## monoclinic Cu2InO4Sc (C2/m), uniaxial [001] strain of +1.5%
PW91 results
theoretical energy gap: 1.19 eV

## monoclinic CdO6Si2Zn (C2/c)
DFT-LDA results
theoretical energy gap: 2.62 eV

## orthorhombic Si4TaZr (Amm2)
GGA-PBEsol results
ΔEf: -0.55 eV per atom

## orthorhombic Ag3Al2Cu3 (Pmm2)
PET-OMat-S (machine-learned potential) results
Voigt–Reuss–Hill shear modulus: 24.96 GPa
Young's modulus (Voigt–Reuss–Hill average): 69.62 GPa
Poisson's ratio (Voigt–Reuss–Hill average): 0.395
longitudinal acoustic velocity (polycrystalline average): 4.251 km s⁻¹
isotropic aggregate VS: 1.772 km s⁻¹
Debye temperature from elastic constants: 242.8 K